Simulation summary

## indium gallium oxide (amorphous, 3 In per 1 Ga), In atom (bonded to 6 O; 3.45 Å from the defect) at an O vacancy holding one H (charge -1; as H on metal; the missing O was bonded to 3 In and 1 Ga; nearest metals In at 1.9 Å, In at 2.0 Å, Ga at 2.1 Å, In at 2.7 Å and Ga at 3.7 Å)
HSE06 on r2SCAN geometries results
remark: such values missed their lab check, which had only other elements; a learned potential made the glass; it may ionize in a larger cell; metals trap two of the electrons, and in HSE06 such forms are almost never as stable as charge +1; the sign means little, as η is near 1
¹¹⁵In C_Q: -93 MHz